DFT results

compound & space group & case & theory & remark & result \\
\hline
FeCr3Si4 & R3 & - & MACE-MPA-0 (machine-learned potential) & - & volume 12.2 Å3/atom \\
MoTe2 (molybdenum ditelluride) & - & isolated sheet & r2SCAN+rVV10 & - & IP 5.08 eV \\
Mo2W2TiHf & Imm2 & -2% (001) biaxial strain & TPSS & - & density of electronic states g(E) within roughly 0.2 eV on either side of the Fermi level 0.483 states/eV per atom \\
BiIn2 & P63/mmc & - & DFT (PBE) & doubtful & density of electronic states g(E) within roughly 0.2 eV on either side of the Fermi level 0.393 states/eV per atom \\